According to optB86b-vdW, Ta2BSe2 (P-3m1) has an exfoliation energy of 26.2 meV/Å².